monoclinic Cs2RbYBr6 [P21/c] by HSE06 → calculated least direct gap 5.82 eV, calculated band gap with spin-orbit coupling 5.69 eV
La2Mg6Sn3 [P-62m], 119Sn Mössbauer spectrum by r2SCAN → isomer shift against CaSnO3 or SnO2 (Sn) 1.81 mm/s, quadrupole splitting (Sn) -0.31 mm/s, field gradient Vzz (Sn) 3.39 ×10²¹ V/m², field gradient's asymmetry (Sn) 0.83
monoclinic CaNiSn2 [P21/m] by r2SCAN → interband ε2 (3 eV) 13, interband ε2 (5 eV) 7.3
monoclinic RbLaPd2H6 [C2/c] by r2SCAN shifted to the HSE06 gap → refractive index at 589 nm (along b) 2.35, refractive index at 589 nm (at 43° from a) 2.32, refractive index at 589 nm (at 18° from c) 3.99